HSE06 on r²SCAN geometries gives an O atom (bonded to 4 Zn at 1.95 to 2.03 Å) in reduced-density amorphous InGaZnO4 (ρ = 4.75 g cm⁻³) (pristine, quenched model 2) (remark: such values missed their lab check; a learned potential made the glass) a quadrupole coupling C_Q of ¹⁷O of 3.22 MHz.